Bi2NTi6 [P-3m1, no. 164] | HISS | N(E) within ~0.2 eV of EF 0.537 states/eV per atom
(10-10) Al6Sc2Zr surface [P6/mmm, no. 191], 13.3 Å thick layer | r2SCAN+rVV10 | N(E) within ~0.2 eV of EF 0.430 states/eV per atom